DFT results

| Compound | Space group | Case | Method | Result |
|---|---|---|---|---|
| WSi2 | - | step along [1-11] on the (110) surface, C11b structure, unreconstructed, one layer high, from the vicinal (2 1 -1) surface with terraces 5.9 Å wide, lowest-energy edge termination in PBEsol at midway chemical potentials, whose least coordinated atom is Si with 5 neighbours, stoichiometric, for the W atom with 7 neighbours within 3.13 Å | PBEsol | outward displacement from the bulk site (normal to the vicinal surface) -0.15 Å; mean change in its bond lengths from the bulk -2.4 %; centre of its occupied d states (relative to the Fermi level) -2.34 eV |
| Ru-Al compound RuAl | Pm-3m | step running along the [001] direction on the (110) facet, unreconstructed monolayer-high step on vicinal (320) with 10.5 Å wide terraces, edge termination favored by PBEsol at the midpoint of the chemical potential range, 8-fold Al as its least coordinated atom, 0.5 extra Al atoms per step repeat over bulk plus terraces, average for 10-fold coordinated Ru with a 3.09 Å bond cutoff | PBEsol | outward displacement from the bulk site (normal to the vicinal surface) -0.06 Å; mean change in its bond lengths from the bulk -1.1 %; centre of its occupied d states (relative to the Fermi level) -1.91 eV |
| nickel silicide NiSi2 | - | A-type step on the (111) surface, fluorite structure, unreconstructed, terrace ending in a whole Si-Ni-Si layer, one layer high, from the vicinal (335) surface with terraces 12.1 Å wide, third lowest-energy edge termination in PBEsol at midway chemical potentials, whose least coordinated atom is Ni with 4 neighbours, with 1 fewer Si atom per period than the crystal and its terraces would have, mean over the Si atoms with 9 neighbours within 2.80 Å | PBEsol | outward displacement from the bulk site (normal to the vicinal surface) -0.01 Å; mean change in its bond lengths from the bulk -0.8 % |
| Ru | P63/mmc | kink in the densely packed steps, which alternate between type A and type B, on the (0001) facet, unreconstructed kinked (-1 4 -3 25) surface with 8.3 Å terraces and a kink every 9.4 Å, A/B step average, mean over Ru sites with CN = 8 (r_cut = 3.15 Å) | PBEsol | outward displacement from the bulk site (normal to the vicinal surface) -0.11 Å; mean change in its bond lengths from the bulk -1.8 %; centre of its occupied d states (relative to the Fermi level) -2.67 eV |
| Cu | Fm-3m | step along [1-12] on the (110) surface, unreconstructed, one layer high, from the vicinal (13 11 -1) surface with terraces 12.4 Å wide, mean over the Cu atoms with 11 neighbours within 3.03 Å | PBEsol | outward displacement from the bulk site (normal to the vicinal surface) 0.04 Å; mean change in its bond lengths from the bulk -0.4 %; centre of its occupied d states (relative to the Fermi level) -2.81 eV |